ordered HfSi0.5Ge1.5 in No. 5
functional: r2SCAN
average Hf-site bond length (10 nearest neighbors): 2.865 angstrom